First-principles data

| formula | space group | case | method | remark | result |
|---|---|---|---|---|---|
| ordered In<sub>0.8</sub>Al<sub>0.2</sub>P<sub>0.8</sub>Sb<sub>0.2</sub> | #160 | -0.5% uniaxial strain parallel to [0001] | r²SCAN | - | lattice constant a 4.202 Å; lattice constant c 51.50 Å; density 4.630 g/cm³; mean distance to the nearest neighbour 2.525 Å; shortest distance from P to its first shell of neighbours 2.353 Å; longest distance from P to its first shell of neighbours 2.565 Å |
| GaNiIrMg | #216 | - | GGA-PBEsol | - | volume 13.4 Å³ per atom |
| Co<sub>8</sub>WTa<sub>3</sub> | #160 | spin polarization neglected | r²SCAN | - | volume 12.2 Å³ per atom |
| V<sub>6</sub>GePb | #200 | under 6 GPa | r2SCAN+rVV10 | - | reflectance at 589 nm 59.99 %; refractive index at 589 nm 3.356; extinction coefficient at 589 nm 3.817; refractive index at 193 nm 1.933; extinction coefficient at 193 nm 2.052 |
| MnZrGe | #139 | - | BEEF-vdW | - | density of states within about 0.2 eV of the Fermi level 0.899 states/eV per atom; spin polarisation near the Fermi level -30.63 %; largest spin moment on one atom 2.669 μB |
| TiFe5B2 | Immm | - | r²SCAN | doubtful | magnetic moment 1.35 μB per atom |
| AgNiCo<sub>3</sub>Nb | #160 | under 4 GPa | GGA-PBEsol | - | magnetic moment 0.36 μB per atom |
| TaScBa<sub>2</sub>O<sub>6</sub> | #123 | - | GGA-PBEsol | without LO-TO splitting | highest zone-center phonon 751 cm⁻¹ |
| CTe2 | Pbcn | - | BEEF-vdW | - | electron effective mass 1.10 electron masses |
| Mn2Au5 | C2/m | spins ferromagnetic | r²SCAN | - | reflectance at 589 nm 56.36 %; extinction coefficient at 589 nm 3.010; extinction coefficient at 193 nm 1.661 |
| FrKNaAuTe2 | P3m1 | on the lattice of FrKAgAuTe2 | GGA-PBEsol | - | theoretical band gap 0.00 eV |
| ZnMgGeO<sub>4</sub> | #8 | - | r²SCAN | - | formation energy -2.06 eV per atom |